Calculated properties

S on N's site with added H near the interface of Si3N4 on the polar faces of GaN, 3.9 Å from the Si$_3$N$_4$/Ga-face GaN(0001) interface (interface 1), on the GaN side by HSE06 (remark: one site in one model; not checked against measurements) → binding energy of H relative to an interstitial H 4.9 Å into the GaN, E$_F$ at the VBM of GaN (positive = bound) -0.74 eV, binding energy (bound if positive) versus interstitial H at a depth of 4.9 Å in GaN, Fermi energy at mid-gap of GaN -0.74 eV, hydrogen binding energy (> 0 if bound) relative to the interstitial 4.9 Å within GaN, E$_F$ at the CBM of GaN 0.39 eV